crystal; space group; system; functional; remark; result
barium phosphide (BaP3); No. 12; 600 K; r²SCAN; -; "lattice contribution to the thermal conductivity 1.5 W m⁻¹ K⁻¹; lattice thermal conductivity κ_pure of isotopically pure material 1.5 W m⁻¹ K⁻¹; κL at 100 nm grain size 1.2 W m⁻¹ K⁻¹; phonon thermal diffusivity 0.91 mm²/s; heat capacity at constant volume (Cv) 1.63 MJ/(m³ K); specific-heat-weighted anharmonic phonon linewidth in percent of frequency 3.5"
FeAl(BO3)2; No. 148; 300 K; r²SCAN+U; -; "a-axis phonon thermal conductivity κph 22 W m⁻¹ K⁻¹; κph ∥ b 22 W m⁻¹ K⁻¹; lattice thermal conductivity along [001] 19 W m⁻¹ K⁻¹"
magnesium manganese gallium oxide (MgMn2GaO6); No. 1; 300 K; r²SCAN+U; -; "lattice contribution to the thermal conductivity 11 W m⁻¹ K⁻¹; lattice thermal conductivity κ_pure of isotopically pure material 11 W m⁻¹ K⁻¹; κL at 100 nm grain size 6.6 W m⁻¹ K⁻¹; phonon thermal diffusivity 3.4 mm²/s; heat capacity at constant volume (Cv) 3.15 MJ/(m³ K); specific-heat-weighted anharmonic phonon linewidth in percent of frequency 1.5"
protactinium neptunium nitride (Pa6NpN12); No. 148; 600 K; r²SCAN; -; "lattice contribution to the thermal conductivity 4.6 W m⁻¹ K⁻¹; lattice thermal conductivity κ_pure of isotopically pure material 4.6 W m⁻¹ K⁻¹; κL at 100 nm grain size 3.4 W m⁻¹ K⁻¹; phonon thermal diffusivity 1.7 mm²/s; heat capacity at constant volume (Cv) 2.69 MJ/(m³ K); specific-heat-weighted anharmonic phonon linewidth in percent of frequency 3.4"
lithium diarsenate; No. 2; 300 K; r²SCAN; -; "lattice contribution to the thermal conductivity 6.6 W m⁻¹ K⁻¹; lattice thermal conductivity κ_pure of isotopically pure material 6.6 W m⁻¹ K⁻¹; κL at 100 nm grain size 4.1 W m⁻¹ K⁻¹; phonon thermal diffusivity 2.6 mm²/s; heat capacity at constant volume (Cv) 2.50 MJ/(m³ K); specific-heat-weighted anharmonic phonon linewidth in percent of frequency 1.8"
barium strontium magnesium phosphide (BaSrMgP2); No. 36; 600 K; r²SCAN+rVV10; -; "lattice contribution to the thermal conductivity 1.6 W m⁻¹ K⁻¹; lattice thermal conductivity κ_pure of isotopically pure material 1.6 W m⁻¹ K⁻¹; κL at 100 nm grain size 1.3 W m⁻¹ K⁻¹; phonon thermal diffusivity 1.1 mm²/s; heat capacity at constant volume (Cv) 1.44 MJ/(m³ K); specific-heat-weighted anharmonic phonon linewidth in percent of frequency 3.4"
cobalt gold fluoride (CoAuF6); No. 2; 300 K; r²SCAN+U+rVV10; -; "a-axis phonon thermal conductivity κph 3.7 W m⁻¹ K⁻¹; κph ∥ b 2.2 W m⁻¹ K⁻¹; lattice thermal conductivity along [001] 4.2 W m⁻¹ K⁻¹"
nickel monosilicide; No. 59; 600 K; r²SCAN; "metallic, and in good metals electrons carry most of the heat; by r2SCAN, their part is 76 W/(m K) at 300 K; the lattice part leaves out scattering by electrons, so may be too high"; "a-axis phonon thermal conductivity κph 5.8 W m⁻¹ K⁻¹; κph ∥ b 6.4 W m⁻¹ K⁻¹; lattice thermal conductivity along [001] 8.4 W m⁻¹ K⁻¹"
neodymium cobalt platinum oxide (Nd2CoPtO6); No. 14; 300 K; r²SCAN+U; -; "a-axis phonon thermal conductivity κph 5.5 W m⁻¹ K⁻¹; κph ∥ b 5.1 W m⁻¹ K⁻¹; lattice thermal conductivity along [001] 6.2 W m⁻¹ K⁻¹"
stannite Cu2CdSiTe4; No. 121; 600 K; r²SCAN+rVV10; -; "a-axis phonon thermal conductivity κph 2.4 W m⁻¹ K⁻¹; κph ∥ b 2.4 W m⁻¹ K⁻¹; lattice thermal conductivity along [001] 1.9 W m⁻¹ K⁻¹"
thallium holmium sulfide (TlHoS2); No. 166; 300 K; r²SCAN+rVV10; -; "lattice contribution to the thermal conductivity 2.0 W m⁻¹ K⁻¹; lattice thermal conductivity κ_pure of isotopically pure material 2.0 W m⁻¹ K⁻¹; κL at 100 nm grain size 1.6 W m⁻¹ K⁻¹; phonon thermal diffusivity 1.3 mm²/s; heat capacity at constant volume (Cv) 1.55 MJ/(m³ K); specific-heat-weighted anharmonic phonon linewidth in percent of frequency 3.7"
BaAl2GeS6; No. 1; 600 K; r²SCAN; -; "lattice contribution to the thermal conductivity 0.61 W m⁻¹ K⁻¹; lattice thermal conductivity κ_pure of isotopically pure material 0.61 W m⁻¹ K⁻¹; κL at 100 nm grain size 0.57 W m⁻¹ K⁻¹; phonon thermal diffusivity 0.36 mm²/s; heat capacity at constant volume (Cv) 1.69 MJ/(m³ K); specific-heat-weighted anharmonic phonon linewidth in percent of frequency 5.7"
cesium nickel sulfide (Cs2Ni3S4); No. 194; 600 K; r²SCAN+rVV10; -; "a-axis phonon thermal conductivity κph 2.2 W m⁻¹ K⁻¹; κph ∥ b 2.2 W m⁻¹ K⁻¹; lattice thermal conductivity along [001] 0.41 W m⁻¹ K⁻¹"
KErW; No. 15; 600 K; r²SCAN; -; "lattice contribution to the thermal conductivity 1.6 W m⁻¹ K⁻¹; lattice thermal conductivity κ_pure of isotopically pure material 1.6 W m⁻¹ K⁻¹; κL at 100 nm grain size 1.4 W m⁻¹ K⁻¹; phonon thermal diffusivity 0.53 mm²/s; heat capacity at constant volume (Cv) 2.93 MJ/(m³ K); specific-heat-weighted anharmonic phonon linewidth in percent of frequency 4.4"
magnesium selenate; No. 63; 300 K; r²SCAN; -; "lattice contribution to the thermal conductivity 8.7 W m⁻¹ K⁻¹; lattice thermal conductivity κ_pure of isotopically pure material 8.8 W m⁻¹ K⁻¹; κL at 100 nm grain size 6.3 W m⁻¹ K⁻¹; phonon thermal diffusivity 3.6 mm²/s; heat capacity at constant volume (Cv) 2.43 MJ/(m³ K); specific-heat-weighted anharmonic phonon linewidth in percent of frequency 1.8"
magnesium cadmium sulfide (MgCdS2); No. 166; 300 K; r²SCAN; -; "a-axis phonon thermal conductivity κph 2.9 W m⁻¹ K⁻¹; κph ∥ b 2.9 W m⁻¹ K⁻¹; lattice thermal conductivity along [001] 2.5 W m⁻¹ K⁻¹"
EuSbO4; No. 14; 300 K; r²SCAN; -; "lattice contribution to the thermal conductivity 5.6 W m⁻¹ K⁻¹; lattice thermal conductivity κ_pure of isotopically pure material 5.7 W m⁻¹ K⁻¹; κL at 100 nm grain size 3.6 W m⁻¹ K⁻¹; phonon thermal diffusivity 2.3 mm²/s; heat capacity at constant volume (Cv) 2.47 MJ/(m³ K); specific-heat-weighted anharmonic phonon linewidth in percent of frequency 1.6"
iridium bismuth phosphide (IrBiP); No. 14; 600 K; r²SCAN; -; "lattice contribution to the thermal conductivity 10 W m⁻¹ K⁻¹; lattice thermal conductivity κ_pure of isotopically pure material 10 W m⁻¹ K⁻¹; κL at 100 nm grain size 5.6 W m⁻¹ K⁻¹; phonon thermal diffusivity 5.0 mm²/s; heat capacity at constant volume (Cv) 2.03 MJ/(m³ K); specific-heat-weighted anharmonic phonon linewidth in percent of frequency 1.1"
BiRuO4; Pc; at 300 K; r²SCAN; -; "lattice contribution to the thermal conductivity 2.4 W m⁻¹ K⁻¹; lattice thermal conductivity κ_pure of isotopically pure material 2.4 W m⁻¹ K⁻¹; κL at 100 nm grain size 2.0 W m⁻¹ K⁻¹; phonon thermal diffusivity 0.92 mm²/s; heat capacity at constant volume (Cv) 2.63 MJ/(m³ K); specific-heat-weighted anharmonic phonon linewidth in percent of frequency 3.2"
LaBiO4; C2/c; at 600 K; r²SCAN; -; "lattice contribution to the thermal conductivity 2.3 W m⁻¹ K⁻¹; lattice thermal conductivity κ_pure of isotopically pure material 2.3 W m⁻¹ K⁻¹; κL at 100 nm grain size 1.9 W m⁻¹ K⁻¹; phonon thermal diffusivity 0.88 mm²/s; heat capacity at constant volume (Cv) 2.64 MJ/(m³ K); specific-heat-weighted anharmonic phonon linewidth in percent of frequency 5.2"
PaS2I; No. 59; 300 K; r²SCAN+rVV10; -; "lattice contribution to the thermal conductivity 3.8 W m⁻¹ K⁻¹; lattice thermal conductivity κ_pure of isotopically pure material 3.8 W m⁻¹ K⁻¹; κL at 100 nm grain size 2.8 W m⁻¹ K⁻¹; phonon thermal diffusivity 2.9 mm²/s; heat capacity at constant volume (Cv) 1.30 MJ/(m³ K); specific-heat-weighted anharmonic phonon linewidth in percent of frequency 1.1"
LiSr4Si4N8F; No. 104; 300 K; r²SCAN; -; "a-axis phonon thermal conductivity κph 5.0 W m⁻¹ K⁻¹; κph ∥ b 5.0 W m⁻¹ K⁻¹; lattice thermal conductivity along [001] 6.9 W m⁻¹ K⁻¹"
SnP2N4; No. 35; 600 K; r²SCAN; -; "a-axis phonon thermal conductivity κph 6.3 W m⁻¹ K⁻¹; κph ∥ b 6.1 W m⁻¹ K⁻¹; lattice thermal conductivity along [001] 6.4 W m⁻¹ K⁻¹"
Bi2TeO6; P21/c; at 600 K; r²SCAN; -; "a-axis phonon thermal conductivity κph 2.5 W m⁻¹ K⁻¹; κph ∥ b 1.0 W m⁻¹ K⁻¹; lattice thermal conductivity along [001] 1.4 W m⁻¹ K⁻¹"
copper indium molybdenum oxide (CuInMo2O8); No. 15; 600 K; r²SCAN; -; "a-axis phonon thermal conductivity κph 1.7 W m⁻¹ K⁻¹; κph ∥ b 1.2 W m⁻¹ K⁻¹; lattice thermal conductivity along [001] 2.7 W m⁻¹ K⁻¹"
silver nickel iron fluoride (AgNiFeF6); No. 163; 300 K; r²SCAN+U; -; "a-axis phonon thermal conductivity κph 2.4 W m⁻¹ K⁻¹; κph ∥ b 2.4 W m⁻¹ K⁻¹; lattice thermal conductivity along [001] 1.1 W m⁻¹ K⁻¹"
MgFeGaO4; Imma; at 600 K; r²SCAN+U; -; "a-axis phonon thermal conductivity κph 9.3 W m⁻¹ K⁻¹; κph ∥ b 9.2 W m⁻¹ K⁻¹; lattice thermal conductivity along [001] 9.6 W m⁻¹ K⁻¹"
strontium indium chromium oxide (Sr3InCrO6); No. 167; 600 K; r²SCAN+U; -; "a-axis phonon thermal conductivity κph 2.4 W m⁻¹ K⁻¹; κph ∥ b 2.4 W m⁻¹ K⁻¹; lattice thermal conductivity along [001] 4.0 W m⁻¹ K⁻¹"
rubidium manganese uranium oxide (Rb2MnU3O11); No. 167; 600 K; r²SCAN+U; -; "lattice contribution to the thermal conductivity 1.4 W m⁻¹ K⁻¹; lattice thermal conductivity κ_pure of isotopically pure material 1.4 W m⁻¹ K⁻¹; κL at 100 nm grain size 1.3 W m⁻¹ K⁻¹; phonon thermal diffusivity 0.55 mm²/s; heat capacity at constant volume (Cv) 2.60 MJ/(m³ K); specific-heat-weighted anharmonic phonon linewidth in percent of frequency 6.4"
FeCr2SeS3; No. 8; 600 K; r²SCAN; -; "lattice contribution to the thermal conductivity 1.6 W m⁻¹ K⁻¹; lattice thermal conductivity κ_pure of isotopically pure material 1.6 W m⁻¹ K⁻¹; κL at 100 nm grain size 1.3 W m⁻¹ K⁻¹; phonon thermal diffusivity 0.68 mm²/s; heat capacity at constant volume (Cv) 2.29 MJ/(m³ K); specific-heat-weighted anharmonic phonon linewidth in percent of frequency 5.0"
BaBiSbO6; No. 163; 300 K; r²SCAN; -; "a-axis phonon thermal conductivity κph 5.8 W m⁻¹ K⁻¹; κph ∥ b 5.8 W m⁻¹ K⁻¹; lattice thermal conductivity along [001] 3.1 W m⁻¹ K⁻¹"
barium samarium indium sulfide (Ba3SmInS6); No. 167; 300 K; r²SCAN+rVV10; -; "lattice contribution to the thermal conductivity 1.9 W m⁻¹ K⁻¹; lattice thermal conductivity κ_pure of isotopically pure material 1.9 W m⁻¹ K⁻¹; κL at 100 nm grain size 1.3 W m⁻¹ K⁻¹; phonon thermal diffusivity 1.3 mm²/s; heat capacity at constant volume (Cv) 1.46 MJ/(m³ K); specific-heat-weighted anharmonic phonon linewidth in percent of frequency 2.8"